Calculated properties

VASP (LDA) gives the Tl recoil in GaAs under +1.5% strain a least electron energy that displaces of 633 keV, an energy of the Frenkel pair of 4.97 eV, a barrier against return of 0.160 eV and a pair's relaxation volume of -0.589 Å³.
PBEsol Born-Oppenheimer dynamics with relativistic knock-on kinematics predicts that the Cd recoil in InP under +1.5% strain has a least electron energy that displaces of 239 keV.